{"compound": "tetragonal CaY₂Mg₃", "space_group": "P4/mmm", "method": "r²SCAN", "interband ε2 at 3 eV": 8.6, "interband ε2 at 5 eV": 4.8}
{"compound": "Ta6Mo2Rh", "space_group": "C2/m", "method": "r²SCAN", "density of states at the Fermi energy including spin-orbit interaction [per eV per atom]": 0.37}
{"compound": "orthorhombic YFe₂B₆", "space_group": "Immm", "method": "r²SCAN", "normalized volume derivative of the magnetic moment, (V/M)(dM/dV)": 3.10, "inverse volume compressibility [GPa]": 210}
{"compound": "trigonal TlErMgBr₆", "space_group": "P-31c", "method": "r²SCAN+rVV10", "hole effective mass in the ab plane [mₑ]": 1.1, "hole effective mass along [001] [mₑ]": 0.64}
{"compound": "Y₃Al₅O₁₂ garnet", "method": "r²SCAN shifted to the HSE06 gap", "direct absorption onset at α = 10 μm⁻¹ [eV]": 7.64, "α_direct at λ = 589 nm [per μm]": 0.00, "ideal PCE at 0.5 μm absorber thickness (direct transitions only) [%]": 0.0}
{"compound": "CuMnZrS4", "space_group": "Imma", "method": "r²SCAN", "calculated band gap [eV]": 0.0}
{"compound": "orthorhombic BaPtBiSb", "space_group": "Cmcm", "method": "r²SCAN+rVV10", "modulus of elasticity in shear [GPa]": 24.0, "Young's modulus (Y) [GPa]": 63.9, "Poisson's ratio": 0.33, "mass density [g/cm^3]": 9.45, "inverse volume compressibility [GPa]": 62.1, "A^U": 0.16}
{"compound": "rhombohedral Y₈P₃Te₃S", "space_group": "R-3m", "method": "r²SCAN+rVV10", "absorptive part ε2 of the interband dielectric function averaged from 800 to 2500 nm": 16}
{"compound": "K2S2O7", "space_group": "C2/c", "method": "r²SCAN", "energy offset between the first and second valence bands [eV]": 0.00}
{"compound": "orthorhombic CaAgSi₂", "space_group": "Pnma", "method": "r²SCAN", "plasma frequency ωp [eV]": 3.45, "rms band velocity at the Fermi level [×10⁵ m/s]": 5.67, "figure of merit ρ0λ [×10⁻¹⁶ Ω m²]": 25.1, "min. plasma freq. [eV]": 2.44, "largest principal plasma frequency [eV]": 4.32, "ρ × λ (best axis) [×10⁻¹⁶ Ω m²]": 17.0}
{"compound": "monoclinic LaNiAl", "space_group": "P2₁/c", "method": "r²SCAN", "La 5d partial density of states at the Fermi level per eV per La atom": 0.47, "La 4f partial density of states at the Fermi level per eV per La atom": 0.058, "Ni 3d partial density of states at the Fermi level per eV per Ni atom": 0.19, "Al 3p partial density of states at the Fermi level per eV per Al atom": 0.27}
{"compound": "cubic TiNb₃", "space_group": "Fm-3m", "method": "r²SCAN", "V/N [Å3/atom]": 18}
{"compound": "trigonal RhPCl₂", "space_group": "P3m1", "method": "r²SCAN+rVV10", "V/N [Å3/atom]": 20}
{"compound": "Rb2Mg2TeO6", "space_group": "C2/m", "method": "r²SCAN", "EFG tensor eigenvalue Vzz for Rb [×10²¹ V/m²]": -13.5, "η of the EFG at Rb": 0.16, "Rb quadrupolar coupling magnitude [MHz]": 43.7, "highest Rb NQR frequency [MHz]": 21.9, "EFG tensor eigenvalue Vzz for Mg [×10²¹ V/m²]": 1.22, "η of the EFG at Mg": 0.31}
{"compound": "cubic MgPdCu₄", "space_group": "F-43m", "method": "r²SCAN", "4d orbital population per Pd atom (occupied states)": 9.6, "EF-referenced center of mass of the occupied Pd 4d partial DOS [eV]": -2.70, "3d orbital population per Cu atom (occupied states)": 9.8, "EF-referenced center of mass of the occupied Cu 3d partial DOS [eV]": -3.02}
{"compound": "tetragonal La₂InSn₉", "space_group": "P4/mmm", "method": "r²SCAN", "EFG tensor eigenvalue Vzz for La [×10²¹ V/m²]": 0.35, "η of the EFG at La": 0.00, "La quadrupolar coupling magnitude [MHz]": 1.72, "highest La NQR frequency [MHz]": 0.369, "EFG tensor eigenvalue Vzz for In [×10²¹ V/m²]": 1.60, "η of the EFG at In": 0.00}
{"compound": "tetragonal Fe₂CoPdN", "space_group": "P4/mmm", "method": "r²SCAN", "resistivity–mean free path product along the worst axis [×10⁻¹⁶ Ω m²]": 16.2, "current spin polarization [%]": -29}
{"compound": "CeHg2F8", "space_group": "I-42m", "method": "HSE06", "calculated band gap [eV]": 3.7}
{"compound": "hexagonal Y₂O₂S", "space_group": "P6₃/mmc", "method": "r²SCAN", "energy offset between the first and second valence bands [eV]": 0.00}
{"compound": "rhombohedral YScAsSe", "space_group": "R3m", "method": "r²SCAN", "remark": "metallic, and in good metals electrons carry most of the heat", "bulk-to-shear modulus ratio": 1.57, "compressional wave velocity [km s⁻¹]": 5.38, "shear sound velocity [km s⁻¹]": 3.15, "average sound velocity [km s⁻¹]": 3.50, "θ_Debye [K]": 368, "amorphous limit of the lattice thermal conductivity [W/mK]": 0.81}
{"compound": "tetragonal CaCuZnSn₂", "space_group": "I-4m2", "method": "r²SCAN", "plasma frequency ωp [eV]": 4.69, "rms band velocity at the Fermi level [×10⁵ m/s]": 9.76, "figure of merit ρ0λ [×10⁻¹⁶ Ω m²]": 22.3, "min. plasma freq. [eV]": 3.72, "largest principal plasma frequency [eV]": 5.10, "ρ × λ (best axis) [×10⁻¹⁶ Ω m²]": 19.3}
{"compound": "CoP2", "space_group": "P21/c", "method": "r²SCAN", "3d orbital population per Co atom (occupied states)": 7.9, "band center ε_3d − E_VBM of occupied Co states [eV]": -2.33, "3p orbital population per P atom (occupied states)": 3.4, "band center ε_3p − E_VBM of occupied P states [eV]": -4.07}
{"compound": "hexagonal Fr₂OsO₃", "space_group": "P6₃/mmc", "method": "r²SCAN+rVV10", "mean atoms-in-molecules (AIM) charge on Fr [e]": 0.88, "mean atoms-in-molecules (AIM) charge on Os [e]": 1.44, "mean atoms-in-molecules (AIM) charge on O [e]": -1.07}
{"compound": "tetragonal AcRuPN", "space_group": "P4/nmm", "method": "r²SCAN", "6d orbital population per Ac atom (occupied states)": 1.7, "EF-referenced center of mass of the occupied Ac 6d partial DOS [eV]": -3.60, "5f orbital population per Ac atom (occupied states)": 0.4, "EF-referenced center of mass of the occupied Ac 5f partial DOS [eV]": -3.87, "4d orbital population per Ru atom (occupied states)": 7.4, "EF-referenced center of mass of the occupied Ru 4d partial DOS [eV]": -3.09}
{"compound": "monoclinic Ac₄N₂Te₂S", "space_group": "C2/m", "method": "r²SCAN+rVV10", "elastic constant C44 [GPa]": 21.0, "elastic constant C55 [GPa]": 25.7, "elastic constant C66 [GPa]": 38.2, "elastic constant C15 [GPa]": -0.4, "elastic constant C25 [GPa]": -5.0, "elastic constant C35 [GPa]": 2.1}
{"compound": "orthorhombic BaZrSe₃", "space_group": "C222₁", "method": "r²SCAN+rVV10", "formation energy [eV atom⁻¹]": -1.9}
{"compound": "rhombohedral PdRhTe₆", "space_group": "R-3", "method": "r²SCAN+rVV10", "5p orbital population per Te atom (occupied states)": 4.0, "EF-referenced center of mass of the occupied Te 5p partial DOS [eV]": -3.42}
{"compound": "orthorhombic Ca₁₁InSb₉", "space_group": "Iba2", "method": "r²SCAN+rVV10", "V/N [Å3/atom]": 30}
{"compound": "LaTiSi2O7", "space_group": "C2", "method": "r²SCAN+U", "Ti quadrupolar coupling magnitude [MHz]": 20.9, "highest Ti NQR frequency [MHz]": 4.46, "EFG tensor eigenvalue Vzz for Si [×10²¹ V/m²]": -2.82, "η of the EFG at Si": 0.99}
{"compound": "cubic Fr₂KCuF₆", "space_group": "Fm-3m", "method": "HSE06", "calculated direct gap Eg^dir [eV]": 4.26, "calculated band gap including spin-orbit coupling [eV]": 4.23}
{"compound": "tetragonal CrPt₂Cu", "space_group": "P4/mmm", "method": "r²SCAN", "normalized volume derivative of the magnetic moment, (V/M)(dM/dV)": 0.56, "inverse volume compressibility [GPa]": 206}
{"compound": "tetragonal TaCuGa", "space_group": "I4/mmm", "method": "r²SCAN", "ħω_p (intraband, unscreened) [eV]": 4.17, "minimum unscreened ħω_p over polarizations [eV]": 4.10, "ħω of the lowest plasmon [eV]": 18.69, "absorptance averaged over the solar spectrum in the opaque limit [%]": 47, "luminous transmittance of a 10 nm thick film [%]": 26, "width of the hyperbolic region [eV]": 0.00}